crystal & space group & functional & result \\
\hline
NaLiS & P-62m & DFT-r2SCAN & magnetic moment 0.00 Bohr magnetons per atom \\
Ca₃CoMn₂Si₃ & C2/m, no. 12 & DFT-r2SCAN & average volume per atom 20.0 A^3/atom \\